| crystal | symmetry | case | theory | remark | result |
|---|---|---|---|---|---|
| H3PO4-mediated splitting of the Hf–O bond in the Hf(OH)3-OSi(OH)3 cluster model of hafnium silicate in aqueous media | - | extra explicit waters: 3, etchant: 1 M, path: new group binds to the metal first | ωB97M-V/C-PCM//B3LYP-D4 | this method missed its lab check; the metal has fewer neighbors than in many solids, so may react far more easily than its film; the metal may hold too few waters; ωB97M-V's barriers on metals are below measured ones; forms with a further bridge, which can be much lower, were left out | log10 of the Eyring rate per bond in s⁻¹ (25 °C, 1 mol/L of etchant) 2.8 |
| S/4H-SiC(11-20) at 14.9 S per nm², starting from the bare surface | - | 1.07 nm² slab cell | r2SCAN+rVV10 | a rebuilt layer, which a real surface needn't reach; from a provisional projection | mean ICOHP of the intact back bonds to C before the modification (surface Si bonded to 1 S of the added atoms) -7.42 eV; mean ICOHP of the intact back bonds to C after the modification (surface Si bonded to 1 S of the added atoms) -7.17 eV |
| zinc-blende GaAs | F-43m | Au on Ga's site, neutral, 2 unpaired electrons | HSE06 (partly with r2SCAN force constants) + T-matrix and Boltzmann transport | the same calculation in r2SCAN missed its lab check; leaves out scattering by the defect's spin or reorientation; rough, as its electronic state depends on the k-points | threshold defect concentration (lowering the lattice thermal conductivity at 300 K by 10%) 1.5e+18 cm⁻³; threshold defect concentration (lowering the lattice thermal conductivity at 300 K by 50%) 4.2e+19 cm⁻³ |
| reaction CH3CH2OH* → CH3CHOH* + H* on Mo(110) with 1.1 toluene per nm² preadsorbed | - | slab cell with a surface area of 1.75 nm² | harmonic transition-state theory on optB88-vdW//rev-vdW-DF2 | the same calculation in rev-vdW-DF2 missed its lab check on clean surfaces' barriers; any barrier to entering the layer is left out | log10 of the reaction probability per collision from the gas (300 °C, if the layer doesn't block it) -2.1 |
| otherwise clean germanium(001)-2×1, strained by −1.5% in-plane | - | reaction GeH3* → GeH2* + H* (decomposition of an adsorbed fragment; the group's H moves to a surface Ge atom that is three or more bonds from its site) at the two atoms of one dimer (Ge-GeH3 and Ge-H), in-plane supercell area 2.48 nm² | HSE06-D3(BJ)//r2SCAN+rVV10 | not checked against measurements | reaction energy 0.60 eV; reaction energy (to the product, at the best site found) -0.39 eV |
| the reaction Cu(P(CH3)3)(Cp)* → Cu(Cp)* + P(CH3)3* on Al-terminated θ-CuAl2(001) precovered with 6.6 CH3 per nm² | - | 1.83 nm² cell | RPBE//rev-vdW-DF2 | the surface itself rearranges; the layer rearranges into a higher form than its reference, and a lower one may exist; it binds differently on the clean surface | energy of the transition state less that on the clean surface, both relative to the gas 2.84 eV |
| anatase titania | - | aluminum substituting for titanium neighboring nitrogen substituting for oxygen (AlTi–NO), charge +1, C1 but nearly Cs symmetry, atom: the defect's N, with 1 O, 1 Al and 1 Ti as neighbours | DFT-r2SCAN | - | single-atom (Einstein) wavenumber (stiffest axis, with all other atoms held) 872 cm-1; single-atom (Einstein) wavenumber (middle axis, with all other atoms held) 698 cm-1; single-atom (Einstein) wavenumber (softest axis, with all other atoms held) 296 cm-1 |
| bare Co(0001) slab | - | surface Co atom (bonded to H and 9 Co; level with the adsorbate-free surface's top heavy atom; one of 4 alike) beside the adsorbed product of the step SiH3* → SiH2* + H* (earlier: SiH4 dissociates at its bond to H), at a coverage of 1.19/nm² | PBEsol ΔSCF on r2SCAN+rVV10 geometries | its lab check passed, but had no case like this; its calibration, in a metal, may not carry over; the product may have lower forms; about the mean of a spin-split line | core-level Co 2p3/2 binding energy (from the Fermi level, calibrated to one measured line) 778.19 eV |
| AlCp adsorbed on Al/Cu-terminated η2-CuAl(001) (axes b < c < a) | - | - | detailed balance with unit sticking on r2SCAN+rVV10//rev-vdW-DF2 | the same calculation in rev-vdW-DF2 missed its lab check on binding energies | log10 of the desorption rate constant in s⁻¹ (200 °C) 1.5; log10 of the desorption rate constant in s⁻¹ (300 °C) 3.9; log10 of the desorption rate constant in s⁻¹ (400 °C) 5.6 |
| Sn–N bond cleavage in SnF3-NHSn(OH)3 (a cluster model of an oxidized tin nitride surface) by OH⁻ in aqueous solution | - | extra explicit H2O: 3, etchant: 1 mol/L, reaction type: hydrolysis | r2SCAN-D4/SMD//B3LYP-D4 | this method missed its lab check; rough, as its top isn't a saddle; the metal has fewer neighbors than in many solids, so may react far more easily than its film; the metal may hold too few waters; ωB97M-V's barriers on metals are below measured ones; forms with a further bridge, which can be much lower, were left out | Gibbs energy barrier at 25 °C (largest rise from the reactants or any minimum reached first) 96.8 kJ/mol; log10 of the Eyring rate per bond in s⁻¹ (25 °C, 1 mol/L of etchant) -4.2 |
| W substituting for Al at the Σ9 (221)[1-10] symmetric tilt grain boundary in CsCl-type RuAl | - | replacing Al at the most open boundary site, coverage of one solute atom per 0.80 nm² | DFT-r2SCAN | not checked against measurements | segregation energy from a substitutional site in bulk RuAl (negative if bound) 0.61 eV |
| a shorted capacitor of polar (Pca21) Hf0.5Zr0.5O2 (001) between Ti-ended TiN(111) electrodes | - | 8 cation planes thick, ordered alloy, rock-salt TiN strained to fit the film, abrupt single-domain model, polarization counted from cubic fluorite, with La in place of all the outermost cations and 1/2 O removed for each outermost cation at its top interface, at the top electrode | spin-polarized r2SCAN+rVV10 on geometries relaxed without spin | the same calculation in r2SCAN+rVV10 missed its lab check; sensitive to spin; includes any change in the interface's bonding | change in the electron barrier on polarization switching (pointing away from the electrode minus toward it) 0.81 eV |